hydroxylated bixbyite In2O3(111), with 3.4 bridging OH per nm², reaction O-H* + Ga(NMe2)3 → O-Ga(NMe2)2* + HNMe2 (first ligand exchange), 1.78 nm² cell / r2SCAN+rVV10 (remark: the path is probably at a poor site) / length of the newly formed Ga-O bond in the product 1.87 Å
amorphous SiO2 with 4.1 OH per nm², reaction (O)2GaMe* + H2O → (O)2Ga(OH)* + CH4 (co-reactant's ligand exchange; following O-H* + GaMe3 → O-GaMe2* + CH4 and then O-H* + O-GaMe2* → (O)2GaMe* + CH4; the grafted Ga is bonded to two O of the surface), 1.45 nm² cell / r2SCAN+rVV10 (remark: one patch of a glass that a learned potential made) / new Ga-O bond length in the product 1.80 Å